Calculations on an O atom (neighbours Zn at 2.03 Å (which has 4 O), In at 2.10 Å (5 O), Zn at 2.10 Å (4 O), In at 2.20 Å (5 O)) in a-InZnO (In:Zn = 1:1) (defect-free, quenched sample 7, 1 eV broadening, energy scale calibrated to ZnO's measured peak) with LAK with a full core hole on r²SCAN geometries (remark: not checked against measurements; a learned potential made the glass) yield a peak cross-section of the O K-edge absorption (1st of 3 peaks) of 0.91 Mb, a peak cross-section of the O K-edge absorption (2nd of 3 peaks) of 0.79 Mb and a peak cross-section of the O K-edge absorption (3rd of 3 peaks) of 0.48 Mb.

With LAK with a full core hole on r²SCAN geometries, we obtain for an O atom (neighbours Zn at 1.88 Å (which has 3 O), Zn at 1.95 Å (4 O), In at 2.10 Å (5 O)) in a-InZnO (In:Zn = 1:3) (defect-free, quenched sample 6, 1 eV broadening, energy scale calibrated to ZnO's measured peak) (remark: not checked against measurements; a learned potential made the glass) a peak cross-section of the O K-edge absorption (1st of 5 peaks) of 0.74 Mb, a peak cross-section of the O K-edge absorption (2nd of 5 peaks) of 0.81 Mb, a peak cross-section of the O K-edge absorption (3rd of 5 peaks) of 0.84 Mb, a peak cross-section of the O K-edge absorption (4th of 5 peaks) of 0.47 Mb and a peak cross-section of the O K-edge absorption (5th of 5 peaks) of 0.40 Mb.

With LAK with a full core hole on r²SCAN geometries, we obtain for an O atom (neighbours Ga at 1.81 Å (which has 4 O), Zn at 2.05 Å (5 O), In at 2.38 Å (6 O)) in amorphous indium gallium zinc oxide with an atomic ratio of In:Ga:Zn = 3:2:1 (defect-free, quenched sample 2, 1 eV broadening, energy scale calibrated to ZnO's measured peak) (remark: not checked against measurements; a learned potential made the glass) a peak cross-section of the O K-edge absorption (1st of 2 peaks) of 1.13 Mb and a peak cross-section of the O K-edge absorption (2nd of 2 peaks) of 0.41 Mb.

Calculations on an O atom (neighbours Ga at 1.86 Å (which has 5 O), Ga at 1.86 Å (5 O), Ga at 2.05 Å (6 O)) in amorphous indium gallium zinc oxide with an atomic ratio of In:Ga:Zn = 1:3:2 (defect-free, quenched sample 5, 1 eV broadening, energy scale calibrated to ZnO's measured peak) with r²SCAN with half a core hole (remark: not checked against measurements; a learned potential made the glass) yield a peak cross-section of the O K-edge absorption (1st of 2 peaks) of 1.09 Mb and a peak cross-section of the O K-edge absorption (2nd of 2 peaks) of 1.13 Mb.

With LAK with a full core hole on r²SCAN geometries, we obtain for an O atom (neighbours Zn at 1.99 Å (which has 4 O), In at 2.12 Å (5 O), In at 2.21 Å (5 O), In at 2.25 Å (6 O)) in amorphous indium gallium zinc oxide with an atomic ratio of In:Ga:Zn = 2:2:1 (defect-free, quenched sample 5, 1 eV broadening, energy scale calibrated to ZnO's measured peak) (remark: not checked against measurements; a learned potential made the glass) a peak cross-section of the O K-edge absorption (1st of 3 peaks) of 0.98 Mb, a peak cross-section of the O K-edge absorption (2nd of 3 peaks) of 1.18 Mb and a peak cross-section of the O K-edge absorption (3rd of 3 peaks) of 0.49 Mb.

With r²SCAN with a full core hole, we obtain for an O atom (neighbours Ga at 1.85 Å (which has 4 O), Ga at 2.02 Å (4 O), Ga at 2.06 Å (5 O), Ga at 2.13 Å (6 O)) in a-GaZnO (Ga:Zn = 5:1) (defect-free, quenched sample 8, 1 eV broadening, energy scale calibrated to ZnO's measured peak) (remark: not checked against measurements; a learned potential made the glass) a peak cross-section of the O K-edge absorption (1st of 3 peaks) of 1.40 Mb, a peak cross-section of the O K-edge absorption (2nd of 3 peaks) of 1.07 Mb and a peak cross-section of the O K-edge absorption (3rd of 3 peaks) of 0.57 Mb.

Calculations on an O atom (neighbours Ga at 1.81 Å (which has 4 O), Zn at 1.89 Å (4 O), Zn at 1.94 Å (4 O)) in amorphous indium gallium zinc oxide with an atomic ratio of In:Ga:Zn = 5:1:6 (defect-free, quenched sample 6, 1 eV broadening, energy scale calibrated to ZnO's measured peak) with r²SCAN with a full core hole (remark: not checked against measurements; a learned potential made the glass) yield a peak cross-section of the O K-edge absorption (1st of 3 peaks) of 0.84 Mb, a peak cross-section of the O K-edge absorption (2nd of 3 peaks) of 1.08 Mb and a peak cross-section of the O K-edge absorption (3rd of 3 peaks) of 0.41 Mb.

Calculations on an O atom (neighbours Zn at 1.94 Å (which has 4 O), In at 2.09 Å (6 O), In at 2.27 Å (6 O), In at 2.30 Å (6 O)) in amorphous In-Zn oxide (In:Zn = 2:1) (defect-free, quenched sample 3, 1 eV broadening, energy scale calibrated to ZnO's measured peak) with r²SCAN with half a core hole (remark: not checked against measurements; a learned potential made the glass) yield a peak cross-section of the O K-edge absorption (1st of 4 peaks) of 1.00 Mb, a peak cross-section of the O K-edge absorption (2nd of 4 peaks) of 0.92 Mb, a peak cross-section of the O K-edge absorption (3rd of 4 peaks) of 0.77 Mb and a peak cross-section of the O K-edge absorption (4th of 4 peaks) of 0.40 Mb.

With r²SCAN with a full core hole, we obtain for an O atom (neighbours Ga at 1.93 Å (which has 5 O), Zn at 1.98 Å (4 O), Ga at 1.98 Å (5 O), Ga at 2.05 Å (5 O)) in amorphous indium gallium zinc oxide with an atomic ratio of In:Ga:Zn = 1:4:1 (defect-free, quenched sample 7, 1 eV broadening, energy scale calibrated to ZnO's measured peak) (remark: not checked against measurements; a learned potential made the glass) a peak cross-section of the O K-edge absorption (1st of 2 peaks) of 1.35 Mb and a peak cross-section of the O K-edge absorption (2nd of 2 peaks) of 0.98 Mb.

Calculations on an O atom (neighbours Ga at 1.84 Å (which has 4 O), Zn at 1.94 Å (4 O), Zn at 1.97 Å (4 O), In at 2.52 Å (6 O)) in amorphous InGaZnO4 (cooled at 270 K/ps) (defect-free, quenched sample 5, 1 eV broadening, energy scale calibrated to ZnO's measured peak) with r²SCAN with a full core hole (remark: not checked against measurements; a learned potential made the glass) yield a peak cross-section of the O K-edge absorption (1st of 2 peaks) of 1.44 Mb and a peak cross-section of the O K-edge absorption (2nd of 2 peaks) of 0.38 Mb.

With r²SCAN with half a core hole, we obtain for an O atom (neighbours Ga at 1.84 Å (which has 4 O), Ga at 1.88 Å (5 O), In at 2.23 Å (6 O)) in amorphous In-Ga oxide (In:Ga = 1:2) (defect-free, quenched sample 4, rearranged to a lower form, 1 eV broadening, energy scale calibrated to ZnO's measured peak) (remark: not checked against measurements; a learned potential made the glass) a peak cross-section of the O K-edge absorption (1st of 4 peaks) of 0.89 Mb, a peak cross-section of the O K-edge absorption (2nd of 4 peaks) of 0.90 Mb, a peak cross-section of the O K-edge absorption (3rd of 4 peaks) of 1.35 Mb and a peak cross-section of the O K-edge absorption (4th of 4 peaks) of 0.44 Mb.

With LAK with a full core hole on r²SCAN geometries, we obtain for an O atom (of a hydroxyl; neighbours Zn at 2.00 Å (which has 4 O), In at 2.21 Å (5 O), In at 2.27 Å (6 O); H at 0.971 Å; 0.97 Å from the defect) at interstitial H (charge +1; as a hydroxyl; nearest metals Zn at 2.2 Å, Ga at 2.5 Å, In at 2.6 Å, In at 2.9 Å and In at 2.9 Å) in amorphous In-Ga-Zn oxide (In:Ga:Zn = 3:1:2) (1 eV broadening, energy scale calibrated to ZnO's measured peak) (remark: not checked against measurements; a learned potential made the glass) a peak cross-section of the O K-edge absorption (1st of 2 peaks) of 1.24 Mb and a peak cross-section of the O K-edge absorption (2nd of 2 peaks) of 0.63 Mb.

Calculations on an O atom (neighbours In at 2.09 Å (which has 6 O), In at 2.12 Å (6 O), In at 2.15 Å (6 O)) in amorphous indium gallium zinc oxide with an atomic ratio of In:Ga:Zn = 3:1:1 (defect-free, quenched sample 5, 1 eV broadening, energy scale calibrated to ZnO's measured peak) with r²SCAN with half a core hole (remark: not checked against measurements; a learned potential made the glass) yield a peak cross-section of the O K-edge absorption (1st of 2 peaks) of 1.13 Mb and a peak cross-section of the O K-edge absorption (2nd of 2 peaks) of 1.07 Mb.

With LAK with a full core hole on r²SCAN geometries, we obtain for an O atom (neighbours Ga at 1.94 Å (which has 5 O), Ga at 2.06 Å (5 O), In at 2.23 Å (5 O), In at 2.37 Å (6 O)) in amorphous indium gallium zinc oxide with an atomic ratio of In:Ga:Zn = 2:3:1 (defect-free, quenched sample 8, 1 eV broadening, energy scale calibrated to ZnO's measured peak) (remark: not checked against measurements; a learned potential made the glass) a peak cross-section of the O K-edge absorption (1st of 2 peaks) of 1.38 Mb and a peak cross-section of the O K-edge absorption (2nd of 2 peaks) of 0.66 Mb.

Calculations on an O atom (neighbours Ga at 1.89 Å (which has 4 O), Ga at 1.97 Å (4 O), In at 2.23 Å (6 O), In at 2.43 Å (5 O); 3.97 Å from the defect) at an O vacancy (charge +2; the missing O was bonded to 2 In and 2 Ga; nearest metals Ga at 2.0 Å, Ga at 2.1 Å, In at 2.6 Å, In at 2.7 Å and In at 3.6 Å) in a-InGaO (In:Ga = 3:1) (1 eV broadening, energy scale calibrated to ZnO's measured peak) with LAK with a full core hole on r²SCAN geometries (remark: not checked against measurements; a learned potential made the glass) yield a peak cross-section of the O K-edge absorption (1st of 2 peaks) of 1.31 Mb and a peak cross-section of the O K-edge absorption (2nd of 2 peaks) of 0.64 Mb.

Calculations on an O atom (of a hydroxyl; neighbours Ga at 1.87 Å (which has 4 O), Ga at 1.88 Å (4 O); H at 1.014 Å; 1.01 Å from the defect) at interstitial H (charge +1; as a hydroxyl; nearest metals Ga at 2.3 Å, Ga at 2.4 Å, Ga at 2.7 Å, Ga at 2.8 Å and In at 2.9 Å) in a-InGaO (In:Ga = 1:1) (1 eV broadening, energy scale calibrated to ZnO's measured peak) with r²SCAN with half a core hole (remark: not checked against measurements; a learned potential made the glass) yield a peak cross-section of the O K-edge absorption (1st of 2 peaks) of 1.47 Mb and a peak cross-section of the O K-edge absorption (2nd of 2 peaks) of 1.39 Mb.